First-principles data

amorphous SiO₂ with 4.1×10¹⁴ OH/cm², reaction O-H* + Ru(PhEt)(Et-chd) → O-Ru(Et-chd)(PhEt·H)* (Ru(PhEt)(Et-chd) = (1-ethyl-1,4-cyclohexadiene)(ethylbenzene)ruthenium), lateral cell area 1.45 nm², under 10 Pa of gas by transition-state theory on rev-vdW-DF2//r²SCAN+rVV10 (remark: this method missed its lab check on sticking probabilities; a lower path may exist; an approximate top, which may be no true saddle; one patch of a glass that a learned potential made; the adsorbed and transition states count from slightly different forms of the surface; the product can fall back, so it assumes a further step that takes 1 s; the slab has a lower form; with estimated vibrations) -> log10 of the net rate per site in s⁻¹, ignoring competing reactions (150 °C) -7.2, log10 of the net rate per site in s⁻¹, ignoring competing reactions (250 °C) -8.8, log10 of the net rate per site in s⁻¹, ignoring competing reactions (350 °C) -9.9, log10 of the net rate per site in s⁻¹, ignoring competing reactions (450 °C) -10.6